Computed values

Within r²SCAN, LiAsSe₂ (R3̄) is found to have a Bader charge on Se of -0.72 e.
Within r²SCAN, LiAs₃Se₅ (P1̄) is found to have a Bader charge on Se of -0.52 e.